| formula | space group | theory | remark | net magnetization [Bohr magnetons per atom] |
|---|---|---|---|---|
| KMn(CO3)F | P-6c2 | DFT-r2SCAN | - | 0.00 |
| PbTh(BO3)2 | R-3, #148 | DFT-r2SCAN | - | 0.00 |
| Cs2Tl3Bi3 | R3m | DFT-PBE | - | 0.00 |
| LiCuF4 | P-3, #147 | DFT-r2SCAN | - | 0.11 |
| Ti4ReOs2Pt | I4/mmm, #139 | DFT-PBE | - | 0.00 |
| GaTeBr | Pnnm | DFT-PBE | - | 0.00 |
| Fe7ZnAs8 | Pbam | DFT-r2SCAN | the magnetic order is undecided | 0.45 |
| Tl2NiMnO6 | R-3, #148 | r2SCAN+U | - | 0.50 |